We ran r2SCAN+rVV10 on Ca3AsP [P21/c] and found that its √⟨u²⟩ per Cartesian component for Ca at 0 K is 0.054 Å, its √⟨u²⟩ per Cartesian component for As at 0 K is 0.045 Å and its √⟨u²⟩ per Cartesian component for P at 0 K is 0.054 Å.